monoclinic NaCeP4O12 in No. 14
functional: r2SCAN+U
magnetisation μ0M: 0.049 T

tetragonal Ti3PtO in No. 140
functional: r2SCAN
magnetisation μ0M: 0.18 T
Fermi-level spin polarization: 37 %

monoclinic Co3In2O8 in No. 12
functional: r2SCAN+U
magnetisation μ0M: 0.086 T
Fermi-level spin polarization: -100 %

cubic Sr7LaFe8O24 in No. 221
functional: r2SCAN+U
magnetisation μ0M: 0.84 T
Fermi-level spin polarization: 100 %